Relaxed structures from a DFT study of an O vacancy near the interface of amorphous SiO2 on monolayer MoS2

They can include metastable forms and reference structures, such as a clean host or a free molecule. Learned potentials proposed many of the starting structures, and made any amorphous part.

A periodic cell (H8Mo16O85S32Si41, charge +2), relaxed in r2SCAN+rVV10:
182
Lattice="12.6898 0 0 0 10.9897 0 0 0 22.2049" pbc="T T T"
S 0.809 0.257 1.398
S 3.982 0.258 1.39
S 7.16 0.258 1.403
S 10.33 0.255 1.409
S 2.392 3.011 1.399
S 5.576 3.008 1.403
S 8.747 3.006 1.409
S 11.918 3.008 1.41
S 0.811 5.75 1.412
S 3.985 5.745 1.41
S 7.153 5.738 1.43
S 10.347 5.742 1.432
S 2.407 8.489 1.433
S 5.574 8.494 1.407
S 8.75 8.507 1.409
S 11.914 8.493 1.408
Mo 3.984 2.092 2.947
Mo 0.815 2.085 2.961
Mo 7.16 2.087 2.963
Mo 10.332 2.091 2.964
Mo 2.4 4.835 2.968
Mo 5.566 4.83 2.973
Mo 8.748 4.827 2.977
Mo 11.93 4.831 2.98
Mo 0.809 7.578 2.972
Mo 3.99 7.572 2.969
Mo 7.168 7.583 2.962
Mo 10.332 7.589 2.969
Mo 2.398 10.337 2.955
Mo 5.568 10.338 2.954
Mo 8.739 10.329 2.967
Mo 11.922 10.326 2.961
S 0.817 0.256 4.519
S 3.974 0.274 4.494
S 7.15 0.257 4.519
S 10.333 0.253 4.51
S 2.403 2.998 4.516
S 5.566 2.994 4.519
S 8.744 2.995 4.527
S 11.924 2.995 4.525
S 3.983 5.745 4.529
S 7.157 5.75 4.526
S 0.821 5.752 4.534
S 10.337 5.753 4.522
S 2.402 8.504 4.52
S 5.577 8.496 4.503
S 8.74 8.499 4.519
S 11.917 8.502 4.527
H 5.193 9.494 6.466
H 11.017 1.064 6.58
H 10.756 6.273 6.69
O 5.026 10.216 7.091
O 11.162 1.226 7.521
O 10.788 6.504 7.637
H 10.099 8.098 7.651
O 9.502 8.871 7.655
O 0.633 2.847 7.933
O 10.772 3.865 7.87
Si 11.705 2.571 8.188
O 7.378 10.148 8.453
Si 5.772 10.273 8.496
Si 10.603 5.26 8.662
O 3.242 2.449 8.924
Si 8.551 9.137 8.896
O 5.354 0.726 9.129
Si 1.64 2.565 9.189
O 9.057 5.391 9.294
O 5.302 8.964 9.388
O 7.864 7.746 9.498
Si 4.635 2.055 9.661
O 5.613 3.401 9.666
O 1.195 1.12 9.829
O 11.585 2.33 9.814
O 11.783 5.33 9.777
O 6.097 6.16 10.11
Si 7.931 6.264 10.056
O 9.265 9.677 10.218
O 1.281 3.735 10.28
O 3.754 5.017 10.476
O 1.478 6.302 10.508
Si 12.441 1.185 10.581
Si 5.298 4.678 10.605
Si 5.352 7.895 10.555
O 11.566 10.824 10.583
Si 0.421 5.055 10.662
O 3.847 7.515 10.926
Si 10.059 10.693 11.138
O 9.277 1.148 11.162
Si 2.923 6.211 11.197
O 4.362 1.801 11.252
O 7.985 5.825 11.595
O 6.121 8.455 11.85
O 0.099 1.55 12.127
O 10.431 6.1 12.082
O 9.309 3.583 12.219
O 5.642 4.377 12.169
O 7.079 2.194 12.294
O 0.04 5.052 12.253
Si 8.728 2.077 12.36
Si 9.174 5.179 12.493
Si 4.137 1.057 12.639
O 0.941 10.06 12.634
O 10.064 10.131 12.665
O 2.873 5.9 12.775
O 12.488 7.658 12.776
O 4.953 10.684 12.817
Si 11.809 6.204 12.941
O 2.604 1.045 13
Si 1.033 0.634 13.066
Si 6.149 3.192 13.135
Si 6.072 9.509 13.11
O 7.502 10.208 13.272
Si 0.675 8.757 13.563
O 9.05 1.29 13.751
O 4.784 2.272 13.758
Si 8.992 10.64 13.777
O 2.121 8.118 13.937
O 8.873 5.395 14.046
Si 2.683 6.628 14.212
O 5.703 8.706 14.438
O 6.859 3.694 14.463
O 11.389 6.002 14.492
O 0.557 0.835 14.58
O 4.126 6.681 14.95
O 12.626 9.272 14.915
O 1.608 5.817 15.116
O 2.91 3.646 15.233
Si 9.905 5.958 15.167
O 9.351 10.016 15.191
Si 4.065 2.57 15.385
O 9.27 7.386 15.568
Si 4.975 7.883 15.631
Si 0.219 10.675 15.675
O 3.526 1.134 15.815
Si 6.832 3.434 16.081
Si 1.884 4.582 16.127
O 5.247 3.123 16.306
Si 9.265 8.836 16.29
O 9.971 4.902 16.378
O 3.968 8.883 16.407
O 11.665 0.219 16.5
O 7.682 2.128 16.513
O 0.58 3.713 16.564
O 1.53 10.531 16.613
O 6.056 7.342 16.721
O 7.412 4.698 16.901
Si 2.626 0.621 17.099
O 7.888 9.123 17.11
O 10.566 8.823 17.219
O 2.585 5.103 17.492
Si 8.917 4.733 17.6
O 1.921 1.875 17.803
O 9.588 0.85 17.861
Si 6.733 8.281 17.894
Si 11.181 0.663 17.975
Si 8.398 1.913 17.985
Si 0.626 2.859 17.976
Si 3.946 9.294 17.988
O 3.626 10.879 18.115
O 11.98 2.033 18.321
O 9.061 3.339 18.39
O 5.482 9.125 18.513
O 9.234 5.943 18.575
O 0.018 8.2 18.597
O 2.785 8.458 18.708
Si 11.24 8.879 18.694
O 11.453 10.462 19.039
H 6.879 0.665 19.112
O 7.301 1.527 19.097
Si 2.173 5.001 19.092
O 0.989 3.877 19.17
O 7.464 7.638 19.171
Si 1.402 7.975 19.436
O 1.594 6.387 19.64
Si 8.924 7.096 19.664
O 10.162 8.152 19.669
H 3.818 3.742 19.974
O 3.459 4.631 19.988
O 1.154 8.792 20.796
O 8.814 6.54 21.16
H 8 6.117 21.457
H 1.785 8.731 21.526

A periodic cell (H8Mo16O85S32Si41, charge +2), relaxed in r2SCAN+rVV10:
182
Lattice="12.6898 0 0 0 10.9897 0 0 0 22.2049" pbc="T T T"
S 0.903 0.063 1.476
S 4.073 0.066 1.468
S 7.242 0.067 1.479
S 10.415 0.06 1.471
S 2.486 2.819 1.47
S 5.665 2.816 1.479
S 8.833 2.809 1.48
S 12.004 2.813 1.471
S 0.904 5.564 1.475
S 4.076 5.562 1.484
S 7.242 5.552 1.491
S 10.42 5.556 1.483
S 2.5 8.301 1.494
S 5.659 8.308 1.478
S 8.832 8.31 1.48
S 12.001 8.299 1.482
Mo 0.9 1.9 3.022
Mo 4.071 1.902 3.017
Mo 7.248 1.896 3.032
Mo 10.419 1.891 3.026
Mo 2.486 4.645 3.027
Mo 5.655 4.641 3.036
Mo 8.835 4.639 3.033
Mo 12.006 4.646 3.025
Mo 0.902 7.394 3.028
Mo 4.079 7.391 3.039
Mo 7.25 7.393 3.025
Mo 10.412 7.387 3.029
Mo 2.49 10.14 3.027
Mo 5.653 10.143 3.028
Mo 8.827 10.136 3.026
Mo 12.003 10.134 3.022
S 0.898 0.068 4.573
S 4.07 0.081 4.562
S 7.243 0.063 4.581
S 10.415 0.055 4.56
S 2.487 2.812 4.574
S 5.657 2.808 4.58
S 8.84 2.805 4.583
S 12.007 2.816 4.56
S 0.901 5.56 4.579
S 4.072 5.555 4.587
S 7.248 5.559 4.581
S 10.42 5.556 4.581
S 2.489 8.312 4.585
S 5.67 8.311 4.576
S 8.829 8.305 4.576
S 12.002 8.306 4.578
O 11.018 1.48 7.073
O 4.518 9.756 7.191
H 4.163 8.867 7.277
H 10.65 0.687 7.477
O 10.993 4.054 7.676
H 10.106 8.268 7.747
O 9.482 9.013 7.689
O 0.587 2.712 7.885
O 11.206 6.734 7.905
Si 11.643 2.62 8.048
H 12.115 7.044 7.955
O 7.035 9.791 8.06
Si 5.512 10.204 8.407
O 5.373 0.818 8.589
Si 10.92 5.323 8.701
O 3.017 1.956 8.778
Si 8.267 9.003 8.766
Si 1.491 2.241 9.166
O 7.841 7.503 9.184
O 9.419 5.401 9.257
Si 4.482 1.844 9.474
O 5.111 3.308 9.514
O 6.774 5.167 9.533
O 11.349 2.243 9.611
O 0.825 0.83 9.677
O 5.061 9.418 9.739
O 12.08 5.093 9.79
Si 8.067 6.063 9.861
O 8.652 9.762 10.13
O 1.347 3.363 10.344
O 4.323 5.724 10.32
O 11.096 10.719 10.313
Si 12.068 1.014 10.413
Si 5.501 4.622 10.361
O 1.734 5.957 10.425
Si 0.664 4.788 10.737
O 3.212 8.018 10.94
O 4.404 1.337 11.006
Si 9.628 10.657 11.021
O 9.03 1.18 11.111
Si 3.111 6.414 11.126
Si 4.304 9.18 11.147
O 8.162 6.051 11.476
O 5.749 4.34 11.937
O 12.414 1.356 11.957
O 10.618 5.848 12.042
Si 3.787 0.303 12.09
O 9.114 3.6 12.173
O 0.263 4.891 12.315
O 5.43 8.76 12.264
O 6.922 2.116 12.406
Si 8.548 2.094 12.367
Si 9.176 5.211 12.413
O 2.36 0.932 12.508
O 0.692 9.942 12.489
O 9.753 10.058 12.524
O 3.101 6.028 12.703
Si 0.823 0.538 12.827
O 12.583 7.482 12.824
Si 11.94 6.004 12.96
Si 6.008 3.257 13.104
O 4.777 0.027 13.364
O 7.325 10.27 13.45
Si 0.671 8.701 13.528
Si 5.812 9.752 13.51
O 9.035 1.287 13.706
O 4.614 2.731 13.752
O 2.208 8.239 13.834
Si 8.866 10.651 13.763
O 8.91 5.492 13.969
Si 2.77 6.739 14.121
O 0.511 0.811 14.379
O 6.859 3.842 14.362
O 11.454 5.857 14.501
O 5.627 8.969 14.895
O -0.001 9.265 14.907
O 1.592 5.989 14.969
O 4.142 6.775 14.991
Si 9.948 5.949 15.117
O 9.36 10.024 15.148
Si 4.049 2.801 15.278
O 2.854 3.854 15.34
O 9.39 7.405 15.55
Si 0.247 10.732 15.57
O 3.498 1.363 15.76
Si 4.865 7.926 15.86
Si 6.78 3.599 15.965
Si 1.805 4.82 16.077
O 5.218 3.312 16.29
Si 9.285 8.851 16.252
O 11.709 0.297 16.427
O 7.648 2.297 16.429
O 9.943 4.932 16.371
O 0.512 3.932 16.536
O 1.557 10.7 16.516
O 3.732 8.74 16.682
O 7.37 4.853 16.82
Si 2.627 0.819 17.007
O 5.949 7.374 16.95
O 7.91 9.087 17.104
O 10.579 8.911 17.209
Si 8.838 4.854 17.549
O 2.399 5.477 17.45
O 9.594 1.045 17.712
O 1.876 2.034 17.764
Si 11.174 0.815 17.856
Si 8.353 2.05 17.88
Si 0.599 3.036 17.908
Si 6.707 8.404 17.973
O 3.607 0.067 18.05
Si 3.889 9.464 18.122
O 11.959 2.184 18.243
O 8.935 3.483 18.405
O 9.133 6.108 18.505
O 5.481 9.346 18.539
O 0.033 8.425 18.702
Si 11.218 9.043 18.678
H 6.688 0.809 18.753
O 7.294 1.519 18.984
Si 2.089 5.228 19.037
O 11.387 10.641 18.991
O 0.942 4.064 19.12
O 2.765 8.804 19.087
O 7.444 7.845 19.306
H 4.001 4.149 19.427
Si 8.92 7.232 19.638
Si 1.365 8.157 19.608
O 10.158 8.293 19.676
O 3.438 4.812 19.835
O 1.552 6.565 19.765
O 8.891 6.576 21.127
O 1.063 8.764 21.099
H 0.887 9.709 21.119
H 8.257 5.86 21.231

A periodic cell (H8Mo16O85S32Si41, charge +1, net moment 1 μB), relaxed in r2SCAN+rVV10:
182
Lattice="12.6898 0 0 0 10.9897 0 0 0 22.2049" pbc="T T T"
S 0.459 0.296 1.626
S 3.62 0.3 1.629
S 6.791 0.296 1.618
S 9.971 0.292 1.621
S 2.042 3.049 1.632
S 5.209 3.044 1.626
S 8.381 3.041 1.615
S 11.564 3.046 1.625
S 0.457 5.791 1.643
S 3.62 5.784 1.633
S 6.792 5.783 1.617
S 9.981 5.791 1.648
S 5.204 8.535 1.628
S 8.383 8.535 1.613
S 11.559 8.536 1.629
S 2.045 8.54 1.666
Mo 0.458 2.124 3.179
Mo 3.626 2.129 3.182
Mo 6.798 2.126 3.175
Mo 9.967 2.131 3.167
Mo 2.04 4.871 3.196
Mo 5.213 4.872 3.182
Mo 8.374 4.867 3.172
Mo 11.561 4.87 3.19
Mo 0.444 7.621 3.195
Mo 3.626 7.612 3.191
Mo 6.8 7.613 3.166
Mo 9.965 7.632 3.182
Mo 2.039 10.381 3.192
Mo 5.207 10.376 3.175
Mo 8.372 10.364 3.168
Mo 11.563 10.369 3.176
S 0.451 0.3 4.74
S 3.629 0.303 4.739
S 6.795 0.296 4.729
S 9.964 0.293 4.706
S 2.043 3.036 4.739
S 5.217 3.041 4.735
S 8.384 3.04 4.727
S 11.559 3.033 4.724
S 3.632 5.783 4.744
S 6.8 5.788 4.73
S 9.955 5.788 4.725
S 2.04 8.541 4.743
S 5.218 8.537 4.718
S 8.367 8.536 4.716
S 11.549 8.547 4.738
S 0.447 5.791 4.753
H 10.677 1.059 6.675
H 4.748 9.204 6.804
H 11.922 6.575 6.885
O 10.875 1.254 7.603
O 11.299 6.647 7.622
H 10.186 8.043 7.573
O 9.531 8.765 7.607
O 4.597 9.523 7.711
O 0.554 2.626 7.909
O 10.965 3.964 7.85
Si 11.622 2.533 8.19
O 7.238 9.885 8.177
Si 5.728 10.28 8.538
O 5.518 0.904 8.589
Si 11.067 5.384 8.608
O 3.079 1.963 8.651
Si 8.425 8.93 8.734
Si 1.577 2.301 9.115
Si 4.532 1.928 9.323
O 9.637 5.65 9.316
O 7.766 7.532 9.274
O 5.07 3.429 9.375
O 7.009 5.036 9.533
O 12.305 5.296 9.661
O 11.536 2.29 9.831
O 1.054 0.935 9.861
Si 8.192 6.097 9.852
O 9.012 9.613 10.081
O 5.483 9.84 10.12
O 1.587 3.553 10.19
Si 5.625 4.651 10.241
O 4.632 5.923 10.296
O 1.998 6.16 10.38
Si 12.281 1.055 10.562
Si 0.888 4.972 10.58
O 11.412 10.68 10.558
O 4.432 1.46 10.92
O 9.268 1.096 11.014
Si 9.863 10.563 11.012
Si 3.378 6.545 11.096
O 3.622 8.185 11.127
Si 4.909 9.087 11.353
O 8.235 6.026 11.484
O 5.698 4.18 11.828
O 10.742 5.844 11.947
O 12.63 1.408 12.121
O 7.133 2.018 12.125
O 9.26 3.579 12.053
Si 8.78 2.05 12.205
O 0.46 5.023 12.168
Si 9.319 5.192 12.335
Si 4.086 1.02 12.384
O 5.983 8.45 12.394
O 1.074 10.001 12.54
O 9.722 10 12.546
O 3.357 6.029 12.633
O 0.004 7.57 12.649
O 4.74 10.456 12.634
O 2.563 1.129 12.749
Si 12.082 6.073 12.818
Si 6.218 3.096 12.86
Si 1.034 0.582 12.956
O 4.855 2.121 13.487
Si 0.833 8.682 13.46
O 9.162 1.318 13.621
Si 6.018 9.567 13.578
O 7.323 10.449 13.66
Si 8.961 10.695 13.796
O 9.07 5.41 13.903
O 2.302 8.103 13.866
Si 2.945 6.63 14.078
O 6.908 3.662 14.177
O 11.609 5.949 14.373
O 0.697 0.75 14.509
O 1.838 5.72 14.836
O 0.058 9.188 14.799
O 2.999 3.469 14.944
O 4.316 6.707 14.949
Si 10.104 5.983 15.013
O 5.473 9.067 14.967
Si 4.179 2.433 15.15
O 9.461 10.065 15.169
O 9.497 7.44 15.39
O 3.696 0.98 15.595
Si 0.374 10.569 15.591
Si 6.934 3.422 15.802
Si 2.06 4.478 15.851
Si 4.933 7.827 15.931
O 5.36 3.039 16.029
Si 9.399 8.827 16.231
O 7.824 2.153 16.259
O 0.723 3.698 16.346
O 10.096 4.962 16.257
O 11.859 0.118 16.461
O 1.724 10.393 16.461
O 7.488 4.715 16.589
O 3.771 8.448 16.849
Si 2.792 0.525 16.913
O 6.146 7.324 16.872
O 8.008 9.049 17.049
O 2.86 4.962 17.169
O 10.679 8.808 17.191
Si 8.943 4.811 17.39
O 2.052 1.814 17.501
O 9.755 0.976 17.657
Si 8.505 1.971 17.75
Si 0.81 2.839 17.759
Si 11.318 0.686 17.873
Si 6.858 8.336 17.979
O 3.778 10.868 17.982
O 12.164 2.04 18.172
O 9.083 3.425 18.199
Si 3.993 9.283 18.241
O 9.136 6.082 18.322
O 0.164 8.354 18.605
O 5.583 9.164 18.576
O 7.324 1.418 18.687
Si 11.336 8.914 18.676
Si 2.425 4.991 18.759
O 1.25 3.862 18.92
O 11.448 10.518 19.001
O 1.793 6.408 19.131
O 7.608 7.803 19.291
O 2.849 8.78 19.253
Si 1.461 7.937 19.515
H 7.42 1.347 19.64
O 3.768 4.644 19.57
Si 9.032 7.073 19.611
O 10.311 8.095 19.633
H 3.783 4.661 20.531
O 8.887 6.232 20.949
O 0.944 8.142 21.011
H 9.489 6.247 21.706
H 1.518 8.249 21.786

A periodic cell (H8Mo16O85S32Si41, charge +1, net moment 1 μB), relaxed in r2SCAN+rVV10:
182
Lattice="12.6898 0 0 0 10.9897 0 0 0 22.2049" pbc="T T T"
S 0.714 0.062 1.501
S 3.888 0.066 1.489
S 7.065 0.064 1.495
S 10.239 0.058 1.5
S 2.302 2.821 1.494
S 5.485 2.814 1.492
S 8.659 2.808 1.5
S 11.825 2.813 1.5
S 0.721 5.564 1.509
S 3.892 5.556 1.502
S 7.073 5.553 1.504
S 10.251 5.554 1.516
S 2.315 8.301 1.537
S 5.482 8.302 1.502
S 8.66 8.309 1.505
S 11.817 8.299 1.515
Mo 3.894 1.901 3.041
Mo 5.476 10.144 3.049
Mo 0.723 1.895 3.054
Mo 7.068 1.895 3.053
Mo 10.241 1.891 3.058
Mo 2.309 4.644 3.063
Mo 5.48 4.64 3.055
Mo 8.66 4.635 3.061
Mo 11.829 4.642 3.064
Mo 0.717 7.388 3.073
Mo 3.9 7.38 3.064
Mo 7.077 7.388 3.054
Mo 10.236 7.386 3.069
Mo 2.306 10.148 3.059
Mo 8.648 10.134 3.055
Mo 11.823 10.135 3.064
S 0.72 0.069 4.619
S 3.889 0.085 4.596
S 7.059 0.066 4.611
S 10.225 0.055 4.604
S 2.312 2.807 4.61
S 5.479 2.808 4.607
S 8.655 2.803 4.617
S 11.831 2.812 4.602
S 0.721 5.556 4.629
S 3.899 5.551 4.62
S 7.07 5.554 4.611
S 10.237 5.55 4.622
S 2.313 8.312 4.62
S 5.489 8.304 4.597
S 8.647 8.306 4.62
S 11.82 8.306 4.629
H 4.933 9.139 6.641
H 11.849 6.571 7.115
O 11.217 1.283 7.157
O 4.735 9.854 7.259
H 10.901 0.436 7.487
O 11.071 3.876 7.704
H 10.346 8.339 7.732
O 11.161 6.567 7.791
O 9.812 9.147 7.822
O 0.713 2.629 8.002
Si 11.766 2.468 8.09
O 7.294 9.843 8.077
Si 5.752 10.148 8.462
Si 10.952 5.192 8.644
Si 8.516 9.045 8.78
O 5.512 0.704 8.906
O 3.15 1.95 8.986
O 8.115 7.515 9.117
Si 1.605 2.237 9.301
O 9.466 5.264 9.27
O 5.338 3.25 9.515
O 6.773 5.316 9.478
Si 4.627 1.823 9.621
O 11.449 2.154 9.676
O 5.432 9.197 9.742
O 12.084 5.038 9.79
Si 8.164 6.067 9.794
O 0.979 0.836 9.889
O 4.252 5.595 10.216
O 8.799 9.748 10.211
Si 5.545 4.652 10.265
O 1.429 3.417 10.432
O 1.712 6.032 10.425
Si 12.189 1.007 10.549
O 11.264 10.672 10.556
Si 0.675 4.831 10.735
O 3.376 7.98 10.884
Si 4.487 9.135 11.043
Si 3.14 6.4 11.06
Si 9.743 10.64 11.126
O 9.176 1.187 11.159
O 4.544 1.506 11.23
O 8.202 6.028 11.422
O 5.743 4.405 11.883
O 10.666 6.028 12
O 12.5 1.464 12.082
O 9.284 3.652 12.171
O 0.274 5.005 12.32
O 5.475 8.815 12.318
O 7.067 2.222 12.353
Si 8.71 2.154 12.364
Si 9.277 5.282 12.359
O 1.013 10.139 12.562
Si 4.023 1.207 12.695
O 3.183 6.024 12.652
O 0.004 7.645 12.721
O 9.73 10.076 12.65
O 2.444 1.364 12.79
Si 11.998 6.187 12.908
Si 0.951 0.728 12.959
Si 6.134 3.347 12.996
Si 0.83 8.808 13.477
O 7.274 10.433 13.523
O 4.696 10.987 13.478
O 4.688 2.563 13.636
Si 5.808 9.785 13.568
O 9.08 1.368 13.748
O 2.324 8.253 13.807
Si 8.839 10.736 13.843
O 8.973 5.54 13.916
Si 2.853 6.742 14.067
O 6.794 3.957 14.316
O 0.552 0.898 14.502
O 11.486 6.1 14.451
O 0.089 9.3 14.847
O 1.656 5.992 14.895
O 5.656 8.98 14.942
O 4.205 6.765 14.972
O 2.893 3.839 15.13
Si 9.974 6.089 15.062
Si 4.069 2.797 15.276
O 9.277 10.135 15.252
O 9.322 7.509 15.481
Si 0.291 10.723 15.6
O 3.545 1.355 15.713
Si 6.818 3.679 15.923
Si 4.888 7.913 15.888
Si 1.859 4.791 15.965
O 5.244 3.353 16.206
O 7.678 2.372 16.338
O 9.994 5.06 16.307
Si 9.234 8.902 16.296
O 0.572 3.895 16.407
O 11.729 0.203 16.453
O 1.618 10.669 16.523
O 7.412 4.93 16.746
O 3.741 8.71 16.706
Si 2.675 0.8 16.991
O 5.958 7.354 16.982
O 10.533 8.903 17.233
O 7.868 9.102 17.164
O 2.53 5.347 17.331
Si 8.89 4.948 17.487
O 9.61 1.1 17.607
O 1.932 2.048 17.68
Si 11.172 0.812 17.838
Si 8.394 2.123 17.801
Si 0.632 3.031 17.813
O 3.696 0.082 17.998
Si 6.693 8.378 18.035
O 11.999 2.178 18.141
Si 3.893 9.463 18.142
O 8.995 3.553 18.291
O 9.148 6.195 18.442
O 5.465 9.314 18.586
O 0.002 8.486 18.654
Si 11.179 9.067 18.709
H 6.868 0.795 18.822
O 7.315 1.642 18.895
Si 2.142 5.209 18.928
O 0.968 4.071 19.001
O 11.298 10.674 19
O 2.728 8.896 19.093
O 7.425 7.816 19.358
O 1.591 6.594 19.493
Si 1.329 8.183 19.554
Si 8.916 7.223 19.677
O 10.139 8.301 19.7
H 3.784 3.927 19.781
O 3.441 4.822 19.8
O 0.914 8.715 21.011
O 8.923 6.496 21.105
H 8.122 6.082 21.442
H 1.543 8.636 21.742

A periodic cell (H8Mo16O85S32Si41, charge +1, net moment 1 μB), relaxed in r2SCAN+rVV10:
182
Lattice="12.6898 0 0 0 10.9897 0 0 0 22.2049" pbc="T T T"
S 0.754 0.236 1.341
S 3.928 0.242 1.342
S 7.101 0.239 1.345
S 10.275 0.234 1.346
S 2.343 2.996 1.343
S 5.517 2.991 1.346
S 8.69 2.987 1.343
S 11.863 2.992 1.341
S 0.758 5.738 1.357
S 3.929 5.736 1.357
S 7.099 5.735 1.361
S 10.288 5.733 1.363
S 2.352 8.474 1.381
S 5.515 8.48 1.359
S 8.692 8.476 1.351
S 11.855 8.475 1.36
Mo 0.76 2.069 2.896
Mo 3.93 2.075 2.897
Mo 7.104 2.071 2.902
Mo 10.277 2.07 2.898
Mo 2.346 4.819 2.913
Mo 5.513 4.816 2.911
Mo 8.694 4.815 2.906
Mo 11.863 4.817 2.912
Mo 0.752 7.566 2.919
Mo 3.936 7.56 2.921
Mo 7.106 7.569 2.912
Mo 10.274 7.563 2.918
Mo 2.343 10.322 2.904
Mo 5.513 10.319 2.904
Mo 8.685 10.309 2.902
Mo 11.863 10.312 2.907
S 11.867 2.982 4.444
S 0.761 0.243 4.459
S 7.101 0.241 4.461
S 10.267 0.237 4.452
S 3.923 0.252 4.452
S 2.343 2.981 4.459
S 5.516 2.982 4.461
S 8.693 2.982 4.46
S 0.756 5.731 4.475
S 3.932 5.728 4.474
S 7.106 5.731 4.464
S 10.27 5.725 4.47
S 2.344 8.49 4.47
S 5.519 8.489 4.469
S 8.685 8.483 4.468
S 11.856 8.488 4.474
H 4.947 9.592 6.745
H 12.399 6.553 6.88
H 10.919 0.827 7.026
O 11.792 1.225 7.1
O 11.598 6.57 7.413
O 4.907 10.33 7.362
O 11.319 3.855 7.506
H 10.358 8.34 7.6
O 9.719 9.061 7.686
Si 12.085 2.52 8.008
O 1.018 2.769 7.992
Si 11.179 5.27 8.293
O 7.382 10.002 8.353
O 9.651 5.527 8.686
Si 5.825 10.293 8.683
Si 8.598 9.047 8.844
O 3.433 2.337 9.13
O 8.067 7.56 9.219
O 5.651 0.814 9.319
Si 8.203 5.942 9.267
Si 1.839 2.44 9.358
O 11.673 2.225 9.583
O 12.083 5.12 9.617
O 5.349 9.058 9.654
O 1.246 1 9.903
Si 4.863 2.115 9.864
O 5.696 3.542 9.898
O 9.13 9.654 10.242
O 5.836 6.398 10.44
Si 12.417 1.115 10.514
O 1.411 3.575 10.46
O 1.526 6.234 10.547
O 11.462 10.799 10.552
Si 0.554 4.935 10.696
Si 5.356 4.86 10.822
O 3.758 5.002 10.759
O 8.134 5.339 10.811
Si 5.257 7.917 10.787
O 3.69 7.654 11.143
Si 9.957 10.664 11.147
O 9.221 1.146 11.198
Si 2.914 6.25 11.349
O 4.547 1.808 11.432
O 10.422 6.124 11.737
O 12.687 1.518 12.075
Si 9.143 5.172 12.054
O 6.01 8.52 12.087
O 12.667 5.036 12.224
O 9.459 3.576 12.254
Si 8.777 2.12 12.418
O 5.717 4.497 12.393
O 7.136 2.303 12.454
O 0.94 10.08 12.643
Si 11.698 6.237 12.745
O 12.444 7.679 12.711
O 9.96 10.105 12.682
Si 4.112 1.114 12.783
O 2.707 5.919 12.917
Si 0.984 0.671 13.033
O 2.538 1.161 12.965
O 4.833 10.719 13.091
Si 6.175 3.266 13.299
Si 6.004 9.578 13.302
O 7.415 10.339 13.396
O 8.582 5.688 13.493
Si 0.587 8.779 13.553
O 9.124 1.32 13.795
Si 8.947 10.681 13.825
O 4.749 2.333 13.896
O 1.985 8.142 14.073
O 11.092 6.058 14.238
Si 2.577 6.662 14.335
O 0.495 0.877 14.55
O 6.828 3.675 14.693
O 5.72 8.781 14.662
Si 9.549 6.053 14.762
O 12.473 9.34 14.856
O 4.065 6.717 14.988
O 2.822 3.639 15.343
O 1.546 5.85 15.297
O 9.28 10.076 15.259
O 9.03 7.463 15.351
Si 3.98 2.56 15.476
Si 0.112 10.723 15.635
Si 4.921 7.873 15.729
O 3.443 1.098 15.836
O 9.498 4.909 15.898
Si 9.156 8.807 16.249
Si 6.695 3.378 16.291
Si 1.826 4.581 16.255
O 11.563 0.278 16.476
O 5.114 3.073 16.479
O 3.868 8.819 16.512
O 1.405 10.542 16.604
O 0.516 3.722 16.708
O 7.55 2.083 16.753
O 5.974 7.283 16.822
Si 2.547 0.572 17.117
O 7.228 4.644 17.136
O 10.498 8.692 17.134
O 7.835 9.053 17.168
Si 8.854 4.801 17.373
O 2.557 5.058 17.624
O 1.903 1.85 17.842
Si 11.158 0.623 18.001
O 9.569 0.871 18.041
Si 6.672 8.235 17.97
Si 8.489 2.052 18.098
Si 0.611 2.815 18.081
O 9.324 3.453 18.124
Si 3.878 9.24 18.082
O 9.28 6.09 18.208
O 3.513 10.817 18.157
O 11.997 1.943 18.432
O 12.66 8.07 18.535
Si 11.196 8.768 18.6
O 5.414 9.062 18.603
O 2.725 8.402 18.824
O 11.445 10.341 18.956
Si 2.137 4.957 19.217
O 7.426 7.55 19.224
O 7.465 1.893 19.336
O 0.986 3.798 19.303
Si 8.931 6.987 19.519
Si 1.307 7.908 19.464
O 10.132 8.081 19.625
O 1.515 6.333 19.751
H 3.874 3.786 20.029
O 3.425 4.629 20.129
H 7.797 1.757 20.226
O 0.956 8.762 20.782
O 8.897 6.111 20.863
H 8.059 5.977 21.321
H 1.581 8.763 21.52
